First-principles data

## BiCsF6K in P3m1, #156
MS-PBEl results
density of states within about 0.2 eV of the Fermi level: 0.552 states/eV per atom

## Sc4Ga2N in I4/mmm
HSE06 results
remark: without LO-TO splitting
highest zone-center phonon: 546 cm⁻¹